- LiCdInTe2Se (P1): r²SCAN theoretical energy gap 1.61 eV
- BaSr2Ag3O6 (C2/m, No. 12): MACE-MPA-0 (machine-learned potential) volume 16.1 Å³/atom
- Li2ZnSi (F-43m), (110) surface, 8.5 Å film: WC (remark: doubtful: it includes the strain energy of another functional's geometry) surface energy σ 0.79 J/m^2
- half-Heusler ZrPdGe (F-43m), (110) surface, 6.5 Å film: LDA (remark: doubtful: it includes the strain energy of another functional's geometry) surface energy σ 2.18 J/m^2